{"formula": "oxygen vacancy with an added sulfur atom near the interface of amorphous SiO2 deposited on monolayer MoS2", "case": "z = 1.8 Å into amorphous SiO2, with z = 0 at interface 1", "xc": "r2SCAN+rVV10", "remark": "one site in one model; not checked against measurements", "binding energy with respect to atomic S (positive = exothermic binding), q = 0 → 0 [eV]": 5.72, "atomic S binding energy (positive if bound), EF at mid-gap of single-layer MoS2 [eV]": 5.72, "binding energy (positive if bound) relative to a free S atom, Fermi level at the CBM of monolayer MoS2 [eV]": 5.72}
{"formula": "bare (001) surface of C54-TiSi2", "case": "reacted H2Se (split into HSe (on Si and Ti) and H (on Si and Ti)), at a coverage of 0.64/nm²", "xc": "r2SCAN on r2SCAN+rVV10 geometries", "remark": "the thin slab distorts; the surface is metastable, as it has a lower form; other products may be lower", "work function after adsorption [eV]": 3.82}
{"formula": "amorphous 10:1:1 indium-gallium-zinc oxide", "case": "In atom (bonded to 5 O; 3.87 Å from the defect) at interstitial H (charge -1; as H on metal; nearest metals Ga at 1.6 Å, In at 2.9 Å, In at 3.1 Å, Zn at 3.2 Å and In at 3.3 Å)", "xc": "DFT-r2SCAN", "remark": "not checked against measurements; a learned potential made the glass; the structure isn't a minimum in HSE06; usually not the lowest form at this charge; without the cell's charged background, about 0.2 eV higher per unit of positive charge; with the core hole its sign may differ", "In 1s BE shift (initial state only) vs. mean In BE of the defect-free film [eV]": -0.10, "defect-induced initial-state shift in the In 1s binding energy of the same atom [eV]": -0.10}
{"formula": "Mo(110)-(2×1)-O, 0.5 ML O in threefold hollow sites", "case": "one impact of a neutral 50 eV Ar atom, incident along the normal, on a line that passes 0.97 Å from Mo 0.1 Å below the top and 1.70 Å from Mo at the top, slab at 0 K, depths below the host's highest atom, negative above it", "xc": "r2SCAN molecular dynamics", "remark": "one trajectory, not a mean", "projectile depth in the 0.8 fs snapshot [Å]": -3.99, "projectile depth in the 5 fs snapshot [Å]": -3.34, "projectile depth in the 9.2 fs snapshot [Å]": -2.69, "projectile depth in the 13.4 fs snapshot [Å]": -2.04, "projectile depth in the 17.8 fs snapshot [Å]": -1.39, "projectile depth in the 21.8 fs snapshot [Å]": -0.89}
{"formula": "GaN", "case": "As(N)-P(N), charge 0, C1 symmetry, local vibrational mode: the 2nd highest of 3, in a phonon gap", "xc": "DFT-r2SCAN", "remark": "its lab check passed, but had no case like this", "wave number within the harmonic approximation [cm^-1]": 480}
{"formula": "cyclo[CH(SiH3)CHCHCHCH] adsorbed on Ni/Si-terminated NiSi(010) (axes b < a < c)", "xc": "detailed balance with unit sticking on optB88-vdW//rev-vdW-DF2", "remark": "the same calculation in rev-vdW-DF2 missed its lab check on binding energies", "log10 of the desorption rate constant in s⁻¹ at 200 °C": -5.9, "log10 of the desorption rate constant in s⁻¹ at 300 °C": -1.3, "log10 of the desorption rate constant in s⁻¹ at 400 °C": 1.9}
{"formula": "ligand exchange Ir(acac)(CO)2 + AlH(CH3)2 → IrH(CO)2 + Al(acac)(CH3)2 in the gas phase", "case": "acac: acetylacetonate", "xc": "ωB97X-D3(BJ)", "TS entropy at 298 K and 1 bar relative to separated reactants (singlet pathway, step 2 of 2) [J/(mol K)]": -179.8, "vibrational zero-point term in H(TS) − H(separated reactants) for elementary step 2 of 2 along the singlet route [kJ mol⁻¹]": 6.4}
{"formula": "NiSi2", "sg": "Fm-3m", "case": "point defect Na(Si)", "xc": "DFT-r2SCAN", "remark": "not checked against measurements", "heat of solution of sodium (references: bulk Na and bulk Si) [eV]": 0.88}
{"formula": "cubic Dy2O3", "case": "vanadium-for-Dy substitution, 24d site, 6-fold O coordination, mean distance 2.28 Å", "xc": "DD-RSH-CAM", "remark": "this method missed its lab check on levels", "PL band width W(300 K) for electron capture by the +1 state [eV]": 0.85}
{"formula": "short-circuited Pt(001)/BaTiO3(001)/Pt(001) capacitor with a tetragonal P4mm film", "case": "17 cation planes thick, ending in TiO2, fcc Pt strained to fit the film, abrupt single-domain model, with Hf in place of all the outermost cations at its top interface, polarized toward the top interface, reached by spontaneous reversal from the opposite polarity", "xc": "r2SCAN+rVV10", "remark": "not checked against measurements; carriers spilled into the film in r2SCAN+rVV10, so barriers and fields reflect a pinned band edge, not the interface in the reference capacitor", "shift of the top interface's electron barrier from the stoichiometric interface's (with the stoichiometric capacitor polarized the opposite way) [eV]": 0.28}
{"formula": "clean Au(111)", "case": "ordered monolayer of the alcohol C18H38O (R-OH → RO* + ½ H2, R = octadecyl)", "xc": "r2SCAN+rVV10 on rev-vdW-DF2 geometries", "remark": "this kind of calculation missed its lab check; without the herringbone reconstruction", "grafting density σ with minimum energy per molecule (σ = 3.92, 4.58 or 5.49) [molecules/nm²]": 4.58}
{"formula": "the gas-phase ligand exchange Al(CH3)2Cl + BCl3 → Al(CH3)Cl2 + BCl2CH3", "xc": "CCSD(T)//ωB97X-D3(BJ)", "remark": "not checked against measurements", "ΔrH(298 K) [kJ mol⁻¹]": -98.4}
{"formula": "In-Zn-O in the amorphous phase (In:Zn at. ratio 1:2)", "case": "O atom (bonded to 1 In and 3 Zn at 1.96 to 2.13 Å), defect-free, melt-quenched sample 6", "xc": "LAK on r2SCAN geometries", "remark": "such values missed their lab check; a learned potential made the glass", "C_Q (e²qQ/h) of ¹⁷O [MHz]": 3.41}
{"formula": "a-InGaZnO4:H_i", "case": "168-atom supercell, sample 4", "xc": "r2SCAN + transition-state theory", "remark": "a learned potential made the glass; not checked against measurements", "DH/DD at 300 °C": 1.8}
{"formula": "AlN", "case": "Ti(Al)-Zr(Al), most favourable atomic arrangement for each defect charge", "xc": "DFT-r2SCAN", "remark": "not checked against measurements", "(+/0) CTL above the VBM [eV]": 3.41, "dε(+1/0)/dP, referenced to the VBM [meV/GPa]": 3, "pressure coefficient of EC − ε(+1/0) [meV/GPa]": 39}
{"formula": "amorphous 1:1:4 indium-gallium-zinc oxide", "case": "Zn atom (with a share of the trapped electrons; neighbours O at 1.86 and 2.01 Å; H at 2.00 Å; nearest metal In at 2.57 Å; 2.0 Å from the defect) at an O vacancy holding one H (charge -1; as H on metal; the missing O was bonded to 1 In and 3 Zn; nearest metals Zn at 1.7 Å, Zn at 1.9 Å, Zn at 2.0 Å, In at 2.4 Å and Zn at 3.6 Å)", "xc": "DFT-r2SCAN", "remark": "a learned potential made the glass; it may ionize in a larger cell; metals trap two of the electrons, and in HSE06 such forms are almost never as stable as charge +1; includes a lasting rearrangement of the glass", "excess s-electron population in the atomic sphere over that of the same atom in the absence of the defect": 0.06}
{"formula": "Ge(100)-(2×1), with one OH and one H on each dimer, and every OH on the same side of the row", "case": "Cl atom (in Cl3Ti; bonded to Ti; one of 3 alike) of the adsorbed product of the step O-H* + TiCl4 → O-TiCl3* + HCl, coverage 0.78 per nm²", "xc": "PBEsol ΔSCF on r2SCAN+rVV10 geometries", "remark": "not checked against measurements; the product may have lower forms", "Cl 2p3/2 XPS chemical shift referenced to the Cl atom bonded to Ti in the free TiCl4 molecule [eV]": -2.33}
{"formula": "diffusion of the pair of substitutional In and a vacancy on Al sites in bulk L12 Al3Sc", "xc": "DFT-r2SCAN", "remark": "not checked against measurements", "migration energy barrier [eV]": 1.14}
{"formula": "near-interface Ga vacancy, SiO2 on the polar faces of GaN", "case": "depth 0.6 Å in GaN, interface 1 = Ga-polar (0001) GaN meeting SiO2, 3 N + 1 O nearest neighbours", "xc": "HISS", "remark": "one site in one model; a metastable level in HSE06; a nearby site is lower; a lower state of another sort isn't counted; includes a wider rearrangement of the stack; the same calculation in HSE06 missed its lab check", "Fermi level position above the GaN VBM where the stable charge state changes between -1 and -2 [eV]": 2.56}
{"formula": "gaseous SbS", "case": "name: antimony monosulfide", "xc": "G0W0@ωB97X-D3(BJ)//ωB97X-D3(BJ)", "remark": "not checked against measurements", "BE of occupied level 1 (levels counted from the highest, degeneracies grouped) [eV]": 7.6, "BE of occupied level 2 (levels counted from the highest, degeneracies grouped) [eV]": 9.8, "BE of occupied level 3 (levels counted from the highest, degeneracies grouped) [eV]": 10.3, "BE of occupied level 4 (levels counted from the highest, degeneracies grouped) [eV]": 10.7, "BE of occupied level 5 (levels counted from the highest, degeneracies grouped) [eV]": 11.1, "BE of occupied level 6 (levels counted from the highest, degeneracies grouped) [eV]": 15.7}
{"formula": "rhombohedral YOF", "sg": "R-3m", "case": "vanadium (V, which isn't a vacancy) on Y's site", "xc": "DFT-r2SCAN", "minimum V–O interatomic distance in charge state +2 [Å]": 1.72, "displacement of V from the lattice site in charge state +2 [Å]": 0.70, "minimum V–O interatomic distance in charge state +1 [Å]": 1.78, "displacement of V from the lattice site in charge state +1 [Å]": 0.56, "minimum V–O interatomic distance in charge state 0 [Å]": 1.96, "displacement of V from the lattice site in charge state 0 [Å]": 0.31}
{"formula": "antiferrodistortive SrTiO3", "case": "point defect Cu(Ti), total magnetization (μB): 1 for q = 0, 2 for q = -1, metastable minimum for q = 0", "xc": "DFT-HSE06", "remark": "may be a broken-symmetry spin state; depends on the cell's size; may include a distortion of the host itself; such values missed their lab check", "ΔE_rel at q = 0, initial geometry q = -1 [eV]": 0.55, "HR factor, q = 0, starting at the q = -1 geometry": 12, "effective phonon frequency ħΩ for charge state 0 in the 0/-1 configuration coordinate diagram [meV]": 27, "effective phonon frequency ħΩ for charge state -1 in the 0/-1 configuration coordinate diagram [meV]": 32}
{"formula": "AB-type thermal ALD of Rh on Rh(111) (A = [RhCl(CO)2]2, B = SiH4)", "case": "doses: 10 Pa for 2 s then 100 Pa for 10 s, with 5 s purges", "xc": "a mean-field microkinetic model on rev-vdW-DF2 (worse than guessing on published processes)", "remark": "this model missed its lab check; the model has no sink for the precursor's carbon, so any that stays limits growth; some by-products' volatility is assumed; by-products leave only because the model's crowding weakens their binding; unlimited, CVD-like growth from an endless supply of gas", "net Rh loading per cycle at T = 400 °C [atoms/nm²]": 270}
{"formula": "In-Ga-O in the amorphous phase (In:Ga at. ratio 1:2)", "case": "O atom (neighbours Ga at 1.82 Å (which has 4 O), In at 2.17 Å (5 O), Ga at 2.17 Å (5 O), In at 2.29 Å (6 O)), quenched structure 6, no defects, broadening of 1 eV, energy axis shifted so the ZnO peak matches experiment", "xc": "r2SCAN with a full core hole", "remark": "such values missed their lab check; a learned potential made the glass", "oxygen K-edge XAS onset (0.25 Mb cross-section threshold) [eV]": 532.17, "centre of gravity of the oxygen K-edge X-ray absorption spectrum over 528–548 eV [eV]": 538.56, "energy of the 1st of 2 peaks in the oxygen K-edge X-ray absorption spectrum [eV]": 534.0, "O K-edge XAS peak position (peak 2 of 2) [eV]": 538.0}